Calculated properties

Task: estimate the r²SCAN+D4 result for a (010)-oriented In2AlP2Sb surface (Imm2) (film thickness 6.4 Å).
Answer: CBM depth below vacuum 4.7 eV

Q: What does PBEsol give for a (110) surface slab of indium monoarsenide (InAs) (slab thickness of about 13 Å)?
A: The CBM depth below vacuum is 4.3 eV.

Q: What does HSE06 give for a two-dimensional crystal of In2SeS (P-3m1) (2 layers thick)?
A: The CBM depth below vacuum is 4.4 eV.

Q: What does LDA give for the (10-10) surface of InScO3 (P63/mmc) (9.0 Å film)?
A: The CBM depth below vacuum is 4.7 eV.